First-principles data

crystal, case, method, remark, result
a-InGaZnO (In:Ga:Zn = 3:2:1), "Ga atom (bonded to 4 O at 1.80 to 1.88 Å), pristine, quenched model 8", HSE06 on r2SCAN geometries, "such values missed their lab check; a learned potential made the glass; the sign means little, as η is near 1", quadrupole coupling C_Q of ⁷¹Ga -16.1 MHz
a-InGaZnO (In:Ga:Zn = 2:3:1), "Ga atom (bonded to 4 O at 1.82 to 1.90 Å), pristine, quenched model 5", HSE06 on r2SCAN geometries, such values missed their lab check; a learned potential made the glass, quadrupole coupling C_Q of ⁷¹Ga 16.1 MHz
amorphous In-Ga-O with In:Ga = 1:2, "Ga atom (bonded to 4 O at 1.83 to 1.89 Å), pristine, quenched model 4", HSE06 on r2SCAN geometries, such values missed their lab check; a learned potential made the glass, quadrupole coupling C_Q of ⁷¹Ga -19.5 MHz
amorphous In-Ga-Zn oxide (In:Ga:Zn = 1:4:1), "Ga atom (bonded to 4 O; 3.30 Å from the defect) at interstitial H (charge +1; as a hydroxyl; nearest metals Zn at 2.4 Å, Ga at 2.5 Å, Ga at 2.5 Å, In at 2.7 Å and In at 2.8 Å)", r2SCAN meta-GGA, such values missed their lab check; a learned potential made the glass, quadrupole coupling C_Q of ⁷¹Ga -12.6 MHz; field-gradient asymmetry η 0.24